Computed values

1. amorphous In-Ga-Zn-O (In:Ga:Zn = 2:3:1), In atom (neighbours O at 2.11, 2.23, 2.23, 2.26, 2.29 and 2.33 Å; nearest metal Zn at 3.18 Å; 4.82 Å from the defect) at an O vacancy (charge +1; the missing O was bonded to 2 In and 2 Ga; nearest metals Ga at 1.9 Å, In at 2.0 Å, In at 2.6 Å, Ga at 2.7 Å and Zn at 3.0 Å): HSE06 on r²SCAN geometries (remark: not checked against measurements; a learned potential made the glass; this method's Ga and In couplings were 30 to 70% too small in two measured radicals; the isotropic part lacks core polarization; this form is never the stable one in HSE06) ¹¹⁵In isotropic hyperfine coupling constant 27.9 MHz, smallest-magnitude eigenvalue of the In-115 hyperfine matrix 26.7 MHz, A_mid(¹¹⁵In) (hyperfine principal value of intermediate magnitude) 27.0 MHz, ¹¹⁵In HFCC (largest-magnitude principal component) 29.8 MHz
2. amorphous In-Ga-Zn-O (In:Ga:Zn = 5:1:6), In atom (neighbours O at 2.10, 2.13, 2.15, 2.17 and 2.20 Å; nearest metal In at 3.09 Å; 4.79 Å from the defect) at an O vacancy (charge +1; the missing O was bonded to 1 In and 3 Zn; nearest metals In at 1.6 Å, Zn at 2.0 Å, Zn at 2.2 Å, Zn at 2.6 Å and Zn at 3.0 Å): LAK on r²SCAN geometries (remark: not checked against measurements; a learned potential made the glass; the isotropic part lacks core polarization; this form is never the stable one in HSE06) ¹¹⁵In isotropic hyperfine coupling constant 42.3 MHz, smallest-magnitude eigenvalue of the In-115 hyperfine matrix 39.9 MHz, A_mid(¹¹⁵In) (hyperfine principal value of intermediate magnitude) 40.6 MHz, ¹¹⁵In HFCC (largest-magnitude principal component) 46.5 MHz
3. amorphous In-Ga-Zn oxide (In:Ga:Zn = 3:2:1), In atom (neighbours O at 2.13, 2.17, 2.25, 2.32 and 2.34 Å; nearest metal Ga at 3.08 Å; 2.16 Å from the defect) with the most spin in its sphere at an O vacancy (charge +1; the missing O was bonded to 1 In, 1 Ga and 1 Zn; nearest metals In at 2.2 Å, Ga at 2.5 Å, Zn at 2.6 Å, Zn at 2.7 Å and In at 3.4 Å): HSE06 on r²SCAN geometries (remark: not checked against measurements; a learned potential made the glass; it may ionize in a larger cell; this method's Ga and In couplings were 30 to 70% too small in two measured radicals; the isotropic part lacks core polarization; this form is never the stable one in HSE06) ¹¹⁵In isotropic hyperfine coupling constant 4019 MHz, smallest-magnitude eigenvalue of the In-115 hyperfine matrix 3978 MHz, A_mid(¹¹⁵In) (hyperfine principal value of intermediate magnitude) 3980 MHz, ¹¹⁵In HFCC (largest-magnitude principal component) 4100 MHz
4. amorphous In-Ga-Zn-O (In:Ga:Zn = 4:1:1), In atom (neighbours O at 2.06, 2.08, 2.12, 2.27 and 2.50 Å; nearest metal In at 3.19 Å; 2.26 Å from the defect) at an O vacancy (charge +1; the missing O was bonded to 3 In and 1 Zn; nearest metals In at 2.0 Å, In at 2.3 Å, Zn at 2.4 Å, In at 2.4 Å and Zn at 3.2 Å): DFT-r2SCAN (remark: not checked against measurements; a learned potential made the glass; it may ionize in a larger cell; this method's Ga and In couplings were 30 to 70% too small in two measured radicals; the isotropic part lacks core polarization; this form is never the stable one in HSE06) ¹¹⁵In isotropic hyperfine coupling constant 394 MHz, smallest-magnitude eigenvalue of the In-115 hyperfine matrix 384 MHz, A_mid(¹¹⁵In) (hyperfine principal value of intermediate magnitude) 385 MHz, ¹¹⁵In HFCC (largest-magnitude principal component) 412 MHz
5. amorphous InGaZnO4 with a low mass density of 5.24 g cm⁻³, In atom (neighbours O at 2.09, 2.10, 2.10, 2.14 and 2.23 Å; nearest metal Zn at 2.93 Å; 3.35 Å from the defect) at interstitial H (charge 0; as H on metal; nearest metals Zn at 1.8 Å, Ga at 3.1 Å, Zn at 3.2 Å, In at 3.2 Å and In at 3.3 Å): LAK on r²SCAN geometries (remark: a learned potential made the glass; the isotropic part lacks core polarization; this form is never the stable one in HSE06) ¹¹⁵In isotropic hyperfine coupling constant -18.9 MHz, smallest-magnitude eigenvalue of the In-115 hyperfine matrix -18.4 MHz, A_mid(¹¹⁵In) (hyperfine principal value of intermediate magnitude) -18.9 MHz, ¹¹⁵In HFCC (largest-magnitude principal component) -19.2 MHz
6. amorphous InGaO_x (In/Ga = 2/1), In atom (neighbours O at 2.12, 2.12, 2.16, 2.24, 2.27 and 2.38 Å; nearest metal In at 3.18 Å; 6.56 Å from the defect) at an O vacancy holding one H (charge 0; as H on metal; the missing O was bonded to 2 In and 1 Ga; nearest metals Ga at 1.9 Å, In at 2.2 Å, In at 2.3 Å, In at 3.4 Å and In at 3.5 Å): LAK on r²SCAN geometries (remark: not checked against measurements; a learned potential made the glass; the isotropic part lacks core polarization; this form is never the stable one in HSE06) ¹¹⁵In isotropic hyperfine coupling constant 56.4 MHz, smallest-magnitude eigenvalue of the In-115 hyperfine matrix 54.5 MHz, A_mid(¹¹⁵In) (hyperfine principal value of intermediate magnitude) 54.6 MHz, ¹¹⁵In HFCC (largest-magnitude principal component) 60.1 MHz
7. amorphous In-Zn oxide (In:Zn = 2:1), In atom (neighbours O at 2.13, 2.16, 2.18, 2.27, 2.28 and 2.31 Å; nearest metal Zn at 3.08 Å; 5.89 Å from the defect) at an O vacancy (charge +1; the missing O was bonded to 2 In and 1 Zn; nearest metals Zn at 2.0 Å, In at 2.0 Å, In at 2.0 Å, In at 3.6 Å and Zn at 3.6 Å): HSE06 on r²SCAN geometries (remark: not checked against measurements; a learned potential made the glass; the structure isn't a minimum in HSE06; it may ionize in a larger cell; this method's Ga and In couplings were 30 to 70% too small in two measured radicals; the isotropic part lacks core polarization; this form is never the stable one in HSE06) ¹¹⁵In isotropic hyperfine coupling constant 49.7 MHz, smallest-magnitude eigenvalue of the In-115 hyperfine matrix 47.8 MHz, A_mid(¹¹⁵In) (hyperfine principal value of intermediate magnitude) 48.0 MHz, ¹¹⁵In HFCC (largest-magnitude principal component) 53.3 MHz
8. amorphous In-Ga-Zn-O (In:Ga:Zn = 1:2:1), In atom (neighbours O at 2.08, 2.10, 2.15, 2.16 and 2.18 Å; nearest metal In at 3.04 Å; 2.23 Å from the defect) at an O vacancy (charge +1; the missing O was bonded to 2 In, 1 Ga and 1 Zn; nearest metals Zn at 2.1 Å, In at 2.2 Å, In at 2.3 Å, Ga at 2.5 Å and In at 3.3 Å): LAK on r²SCAN geometries (remark: not checked against measurements; a learned potential made the glass; the isotropic part lacks core polarization; this form is never the stable one in HSE06) ¹¹⁵In isotropic hyperfine coupling constant 220 MHz, smallest-magnitude eigenvalue of the In-115 hyperfine matrix 208 MHz, A_mid(¹¹⁵In) (hyperfine principal value of intermediate magnitude) 211 MHz, ¹¹⁵In HFCC (largest-magnitude principal component) 242 MHz
9. amorphous In-Zn oxide (In:Zn = 1:5), In atom (neighbours O at 2.07, 2.07, 2.15 and 2.19 Å; H at 2.00 Å; nearest metal Zn at 3.03 Å; 2.0 Å from the defect) at an O vacancy holding one H (charge 0; as H on metal; the missing O was bonded to 2 In and 1 Zn; nearest metals In at 2.3 Å, Zn at 2.5 Å, Zn at 2.6 Å, In at 2.7 Å and In at 2.8 Å): HSE06 on r²SCAN geometries (remark: not checked against measurements; a learned potential made the glass; the structure isn't a minimum in HSE06; this method's Ga and In couplings were 30 to 70% too small in two measured radicals; the isotropic part lacks core polarization; this form is never the stable one in HSE06) ¹¹⁵In isotropic hyperfine coupling constant 41.0 MHz, smallest-magnitude eigenvalue of the In-115 hyperfine matrix 35.1 MHz, A_mid(¹¹⁵In) (hyperfine principal value of intermediate magnitude) 35.5 MHz, ¹¹⁵In HFCC (largest-magnitude principal component) 52.6 MHz
10. amorphous In-Zn oxide (In:Zn = 1:2), In atom (neighbours O at 2.05, 2.05, 2.14, 2.19 and 2.35 Å; nearest metal Zn at 2.84 Å; 4.97 Å from the defect) at an O vacancy holding one H (charge 0; as H on metal; the missing O was bonded to 1 In and 3 Zn; nearest metals In at 1.9 Å, Zn at 1.9 Å, In at 2.4 Å, In at 2.6 Å and Zn at 3.2 Å): LAK on r²SCAN geometries (remark: not checked against measurements; a learned potential made the glass; it may ionize in a larger cell; the isotropic part lacks core polarization; this form is never the stable one in HSE06) ¹¹⁵In isotropic hyperfine coupling constant 31.8 MHz, smallest-magnitude eigenvalue of the In-115 hyperfine matrix 29.9 MHz, A_mid(¹¹⁵In) (hyperfine principal value of intermediate magnitude) 30.2 MHz, ¹¹⁵In HFCC (largest-magnitude principal component) 35.2 MHz
11. amorphous In-Ga-Zn-O (In:Ga:Zn = 2:1:2), In atom (neighbours O at 2.03, 2.03, 2.15 and 2.24 Å; nearest metal Zn at 3.01 Å; 2.07 Å from the defect) at an O vacancy (charge +1; the missing O was bonded to 1 In, 1 Ga and 1 Zn; nearest metals Ga at 1.7 Å, Zn at 2.0 Å, In at 2.1 Å, In at 3.3 Å and Zn at 3.4 Å): DFT-r2SCAN (remark: not checked against measurements; a learned potential made the glass; the structure isn't a minimum in HSE06; this method's Ga and In couplings were 30 to 70% too small in two measured radicals; the isotropic part lacks core polarization; this form is never the stable one in HSE06) ¹¹⁵In isotropic hyperfine coupling constant 161 MHz, smallest-magnitude eigenvalue of the In-115 hyperfine matrix 130 MHz, A_mid(¹¹⁵In) (hyperfine principal value of intermediate magnitude) 133 MHz, ¹¹⁵In HFCC (largest-magnitude principal component) 219 MHz
12. amorphous In-Ga-Zn-O (In:Ga:Zn = 1:3:2), In atom (neighbours O at 2.08, 2.13, 2.18, 2.20 and 2.22 Å; nearest metal Zn at 3.04 Å; 3.1 Å from the defect) at interstitial H (charge 0; as H on metal; nearest metals In at 2.2 Å, Ga at 2.7 Å, Ga at 2.9 Å, Zn at 3.0 Å and Zn at 3.0 Å): HSE06 on r²SCAN geometries (remark: a learned potential made the glass; this method's Ga and In couplings were 30 to 70% too small in two measured radicals; the isotropic part lacks core polarization; this form is never the stable one in HSE06) ¹¹⁵In isotropic hyperfine coupling constant -20.9 MHz, smallest-magnitude eigenvalue of the In-115 hyperfine matrix -20.4 MHz, A_mid(¹¹⁵In) (hyperfine principal value of intermediate magnitude) -20.8 MHz, ¹¹⁵In HFCC (largest-magnitude principal component) -21.3 MHz